| Compound | Case | Functional | Remark | Electronic free energy relative to AbC AcB stacking with 3×10¹³ electrons per cm² [meV per unit cell] |
|---|---|---|---|---|
| intermediate structure of antiparallel bilayer ZrSe2 halfway between its AbC-AcB and AbC-BaC states | sites lettered from the bottom, anions in capitals, doped by two symmetric gates, carriers at 300 K, atoms held fixed | LDA | not checked against measurements | 11.81 |